DFT results

Compound; Space group; Case; Theory; Remark; Result
NH2/H-terminated GaN(10-10) (one NH2 on each surface Ga, one H on each surface N); -; band of the N-H stretch of hydrogen-bonded NH2 bonded to Ga (one mode per cell) at the reacting site after the step N-H* + HfCl4 → N-HfCl3* + HCl, slab model with a cell area of 1.0 nm²; r²SCAN+rVV10; "not checked against measurements; the product may have lower forms"; infrared intensity per cell for polarization perpendicular to the surface 0.6 km/mol
amorphous multicomponent oxide with In, Ga and Zn cations in a mole ratio of 1:3:6; -; "Zn atom (bonded to 5 O; to 4 O without the defect; 3.74 Å from the defect) at an O vacancy holding one H (charge +1; as H on metal; the missing O was bonded to 1 Ga and 3 Zn; nearest metals Ga at 1.7 Å, Zn at 2.0 Å, Zn at 2.1 Å, Zn at 2.6 Å and Zn at 3.4 Å)"; DFT (r2SCAN); "such values missed their lab check; a learned potential made the glass"; "QCC C_Q for Zn-67 14.0 MHz; η (EFG) 0.76"
SnSSe (Se-Sn-S from the bottom) on HfSe2 bilayer with the HfSe2 layer on AbC and the SnSSe layer on BcA sites; -; registry given bottom first, anions in caps, strained to a shared lattice constant a; optB86b-vdW; not checked against measurements; "valence band edge referenced to the upper vacuum level -6.066 eV; CBM energy referenced to the top-surface vacuum level -5.698 eV"
Re atom inserted into amorphous Pd80Si20; -; relaxation started from the biggest holes in the network, averaged over sites; RPBE on r²SCAN geometries; "not checked against measurements; a learned potential made the glass"; "heat of solution relative to bulk Re 2.02 eV; insertion energy at the transition state of the easiest hop, with respect to bulk Re 2.91 eV"
a-In-Ga-O (cation ratio In:Ga = 1:1); -; "O atom (bonded to 3 In and 1 Ga; 3.53 Å from the defect) at interstitial H (charge +1; as a hydroxyl; nearest metals In at 2.4 Å, Ga at 2.4 Å, Ga at 2.5 Å, In at 2.6 Å and In at 3.8 Å)"; LAK on r²SCAN geometries; "such values missed their lab check; a learned potential made the glass"; ¹⁷O quadrupolar coupling constant C_Q 2.67 MHz
a-Ga-Zn-O (cation ratio Ga:Zn = 2:1); -; "Ga atom (neighbours O at 1.88, 1.90, 1.97 and 2.01 Å; H at 1.65 Å; nearest metal Ga at 2.94 Å; 1.65 Å from the defect) at an O vacancy holding one H (charge +1; as H on metal; the missing O was bonded to 2 Ga and 1 Zn; nearest metals Zn at 1.7 Å, Ga at 1.8 Å, Ga at 3.1 Å, Ga at 3.3 Å and Ga at 3.3 Å)"; r²SCAN ΔSCF; "not checked against measurements; a learned potential made the glass; without the cell's charged background, about 0.2 eV higher per unit of positive charge"; ΔBE(Ga 2p) relative to the Ga mean in the defect-free film 0.05 eV
gaseous Pt(CO)2(PMe3)⁻; -; doublet, anion of: dicarbonyl(trimethylphosphine)platinum; ωB97X-D3(BJ); -; zero point energy (ZPE) 3.535 eV
reaction Mo(CH2CHCH2)Cp(CO)2* → Mo(CH2CCH2)Cp(CO)2* + H* on Mo(321) precovered with 1.8 CH2CHCH2 per nm²; -; periodic surface cell of 1.67 square nanometres; optB88-vdW//rev-vdW-DF2; "the same calculation in rev-vdW-DF2 missed its lab check on clean surfaces' barriers; the layer rearranges into a higher form than its reference, and a lower one may exist; the search may have missed a lower arrangement of the layer; the clean surface was searched harder than the layer; it binds differently on the clean surface"; change in transition-state energy from the clean surface, with both energies relative to the gas 1.00 eV
activated complex through which SiHI2CH2CH3 and Zn(C2H5)2 exchange ligands in the gas phase to form SiI2(CH2CH3)2 and ZnH(C2H5); -; singlet PES; ωB97X-D3(BJ); -; "forming Zn–H bond length 1.73 Å; Zn–H Mayer bond order (forming bond) 0.40"
amorphous InGaZnO4; -; "O atom (bonded to 2 In, 1 Ga and 1 Zn; 2.74 Å from the defect) at an O vacancy (charge +2; the missing O was bonded to 2 In and 2 Ga; nearest metals In at 2.2 Å, Ga at 2.3 Å, Ga at 2.4 Å, In at 2.7 Å and Ga at 3.3 Å)"; DFT (r2SCAN); "such values missed their lab check; a learned potential made the glass"; "¹⁷O quadrupolar coupling constant C_Q 1.28 MHz; η (EFG) 0.69"
GaSb; F-43m; O on Sb's site at the Sb core of the 90° Shockley partial, Burgers vector 1/6⟨112⟩, line along ⟨110⟩, glide plane (111), core structure: glide set, with the double-period reconstruction, one defect per 17.3 Å of line; HSE06 on r²SCAN geometries; "the same calculation in r2SCAN missed its lab check in Si; includes the potential of a charged line, which depends on the cell; an electronic state is unsure"; "dislocation binding energy for a Fermi level 0.1 eV above the valence band maximum, positive if attractive 1.37 eV; dislocation binding energy for a Fermi level 0.58 eV above the valence band maximum, positive if attractive 1.99 eV"
bare (0001)-oriented ruthenium surface; -; ordered monolayer of the phosphonic acid C7H9O3P (R-PO(OH)2 → RPO3H* + ½ H2, R = benzyl), packing density 4.54 molecules/nm², 2 per supercell; BEEF-vdW on rev-vdW-DF2 geometries; "this kind of calculation missed its lab check; such changes were mostly too negative"; work function shift relative to the uncoated surface -2.25 eV
Si2N2O; Cmc21; P on Si's site next to P on Si's site, charge +1, spin 1/2, about C1 symmetry, nucleus: N with 1 P at 1.67 Å and 2 Si at 1.75 to 1.76 Å, 1.67 Å from the atom with the most spin; hybrid DFT (HSE06); this charge is never the stable one; "a_iso(¹⁴N) 26.1 MHz; ¹⁴N anisotropic hyperfine constant b (A∥ = a + 2b) 4.46 MHz; ¹⁴N NQCC -2.86 MHz; quadrupole asymmetry parameter 0.69; net spin within the atom's Voronoi cell 0.082 electrons; Ns↑ − Ns↓ in the atom's PAW sphere 0.009 electrons"
baddeleyite-type HfO2; -; H interstitial next to a substitutional Ca impurity at the Hf site (H_{i}–Ca_{Hf}), net magnetization 0 μB (q = +1), 1 μB (q = 0), metastable geometry for q = 0; HISS; one charge is never the lowest (negative U); "configuration coordinate displacement ΔQ for the +1/0 transition 6.64 amu^½ Å; maximum ionic displacement between the +1 and 0 charge states 0.99 Å"
zinc-blende Ge0.5Si0.5; -; substitutional Ca impurity at the Ge site (CaGe); r²SCAN with HSE06 band edges; "not converged with the cell's size; a charge may not be stable"; "transition level ε(+/0) measured from the VBM 0.21 eV; transition level ε(+/0) measured down from the CBM 0.88 eV; transition level ε(0/−) measured from the VBM 0.40 eV; transition level ε(0/−) measured down from the CBM 0.69 eV"
HfZrO4; Pc; Ta on Hf's site next to interstitial H, polar orthorhombic phase, Hf and Zr in alternate (001) planes, charge -1, spin 1/2, about C1 symmetry, nucleus: Ta with 1 H at 1.82 Å and 7 O at 2.01 to 2.75 Å, part of the defect and with the most spin; DD-PBE0 on HSE06 geometries; -; net spin within the atom's Voronoi cell 0.653 electrons